[PBEsol] wurtzite boron monophosphide: C33 = 465.4 GPa, C44 = 133.8 GPa
[r2SCAN] GeSi2 (#119): C33 = 155.7 GPa, C44 = 80.58 GPa, Hill-averaged Poisson ratio = 0.199, empirically predicted hardness H_V = 10.04 GPa, isotropic aggregate V_P = 7.202 km/s, S-wave velocity of the polycrystalline material = 4.414 km/s